DFT results

rhombohedral ZrAl2CaO6 (R3, #146); DFT (PBEsol) (remark: doubtful); CBM effective mass: 2.04 m₀
CGa4Cl6O (R3m); r²SCAN+D3(BJ)-ATM; CBM effective mass: 1.23 m₀
cubic GaAuZr (F-43m, #216); PBEsol+SOC; CBM effective mass: 0.38 m₀
orthorhombic SrRa2S3 (Immm, #71); DFT (PBEsol) (remark: doubtful); CBM effective mass: 0.43 m₀
rhombohedral Mg2Be2Se3Te (R3m, #160); HSE06 hybrid DFT (remark: doubtful); CBM effective mass: 0.37 m₀
Al6N2PAs3 (P3m1); AK13 (remark: doubtful: the gap is so narrow that the bands may be inverted); CBM effective mass: 0.25 m₀
tetragonal AlIn2PSb2 (I-4m2, #119); r2SCAN meta-GGA; CBM effective mass: 0.06 m₀
Tl2ZnGeS4 (I-42m); DFT-LDA; CBM effective mass: 0.30 m₀
tetragonal Sr2PbO4 (strontium orthoplumbate) (I4/mmm, #139); AM05; CBM effective mass: 0.40 m₀
orthorhombic AgYSrSSe2 (Cmcm, #63); r2SCAN meta-GGA; CBM effective mass: 0.63 m₀
LiLuPtSn (F-43m); DFT-LDA (remark: doubtful); CBM effective mass: 1.23 m₀
trigonal PtSn2Se6 (P-31m, #162); r²SCAN+rVV10; CBM effective mass: 0.49 m₀
tetragonal AlCuI4 (I-4, #82); HSE06 hybrid DFT; CBM effective mass: 0.41 m₀
monoclinic ZrLiAsO5 (C2/c, #15); HSE06 hybrid DFT; CBM effective mass: 0.61 m₀
cubic K2PtF6 (potassium hexafluoroplatinate) (Fm-3m, #225); r2SCAN meta-GGA; CBM effective mass: 1.83 m₀
tetragonal ZnLiRbSe2 (I-4m2, #119); mBJ; CBM effective mass: 0.30 m₀
tetragonal RbCsGeBr2Cl2 (I4mm, #107); HLE17; CBM effective mass: 0.27 m₀
HgPb3S4 (P-43m); MS1 (remark: doubtful: the gap is so narrow that the bands may be inverted); CBM effective mass: 0.25 m₀
Al2AsSb (P3m1); DFT-LDA; CBM effective mass: 0.11 m₀
tetragonal Rb2KF3 (I4/mmm, #139); DFT-LDA (remark: doubtful: it relaxed to a cell whose proportions differ from the given one's by over 8%); CBM effective mass: 0.61 m₀
rhombohedral NbAu3S3Te (R3m, #160); r2SCAN meta-GGA; CBM effective mass: 0.28 m₀
cubic PbTiCa2O6 (Fm-3m, #225); mBEEF; CBM effective mass: 0.37 m₀
orthorhombic Sn2CaBaO6 (Imm2, #44); DFT (PBEsol); CBM effective mass: 0.34 m₀
tetragonal Al3GaP2Sb2 (P-4m2, #115); MS-B86bl; CBM effective mass: 0.41 m₀